formula; space group; theory; remark; result
lutetium orthotantalate; Cmmm; MACE-MPA-0 (machine-learned potential); -; incompressibility 182 GPa
chalcopyrite copper gallium ditelluride; -; LDA; doubtful: the gap is so narrow that the bands may be inverted; electron effective mass 0.03 m_e